Computed values

r2SCAN+rVV10 run on GdInTeSe [#160] finished: hole mass (in the ab plane) = 0.38 m_e, hole mass (along c) = 0.16 m_e
r2SCAN+U run on Ni2Fe3Sn(PO4)6 [#146] finished: formation energy = -2.10 eV per atom
r2SCAN+U+rVV10 shifted to the HSE06 gap run on KHgCoCl6 [#5] finished: computed onset above band gap = 0.17 eV, onset of direct absorption at 10 per μm = 2.76 eV, direct absorption at 589 nm = 0.00 per μm, efficiency of an ideal solar cell 0.5 μm thick by direct absorption = 12.5 %
r2SCAN+rVV10 run on C8H8HoNO9 [#2] finished: mean Bader basin volume (N) = 14.1 Å³, mean Bader basin volume (H) = 3.4 Å³, mean Bader basin volume (Ho) = 12.4 Å³, mean Bader basin volume (C) = 8.1 Å³, mean Bader basin volume (O) = 15.6 Å³
r2SCAN+rVV10 shifted to the HSE06 gap run on WMoSeS3 [P-6m2] finished: refractive index at 589 nm (across c) = 4.92, refractive index at 589 nm (along c) = 3.17
r2SCAN run on NiCo5Te8 [#216] finished: net magnetic moment = 0.09 μB per atom
r2SCAN run on SrIr3Ga4 [#123] finished: states at the Fermi level per eV per atom of its element (Sr 4d) = 0.20, states at the Fermi level per eV per atom of its element (Ir 5d) = 0.55, states at the Fermi level per eV per atom of its element (Ga 4s) = 0.041, states at the Fermi level per eV per atom of its element (Ga 4p) = 0.32
r2SCAN+rVV10 run on Sb16S3 [R-3m] finished: computed band gap = 0.00 eV
r2SCAN shifted to the HSE06 gap run on BaCu8Mg2V6O26 [#6] finished: refractive index at 589 nm (at 7° from c) = 2.12, refractive index at 589 nm (along b) = 2.14, refractive index at 589 nm (nearly perpendicular to the bc plane) = 2.24
r2SCAN run on ScRh4In3 [I4/mmm] finished: computed band gap = 0.00 eV
r2SCAN run on MgHfZr2N [#123] finished: resistivity times mean free path along worst axis = 16.1 ×10⁻¹⁶ Ω m²
r2SCAN run on SrAcPd2 [#38] finished: permittivity at 633 nm (ε1) = -0.31, permittivity at 633 nm (ε2) = 12
r2SCAN+rVV10 run on La3NTeSe [#11] finished: mean Bader charge (La) = 1.57 e, mean Bader charge (N) = -1.67 e, mean Bader charge (Te) = -1.47 e, mean Bader charge (Se) = -1.55 e
r2SCAN run on Nb14AlSn [#123], Mössbauer signal from 119Sn nuclei finished: isomer shift against CaSnO3 or SnO2 (Sn) = 1.42 mm/s, quadrupole splitting (Sn) = 0.00 mm/s, field gradient Vzz (Sn) = -0.048 ×10²¹ V/m², field gradient's asymmetry (Sn) = 0.00
r2SCAN run on DyRhZn [#62] (remark: metallic, and in good metals electrons carry most of the heat) finished: bulk over shear modulus = 3.37, longitudinal sound speed = 3.97 km/s, transverse sound speed = 1.83 km/s, mean sound speed = 2.06 km/s, Debye temperature = 232 K, minimum lattice thermal conductivity = 0.61 W/(m K)
r2SCAN run on BaMg2In2 [#129] finished: permittivity at 633 nm (ε1) = -1.2, permittivity at 633 nm (ε2) = 15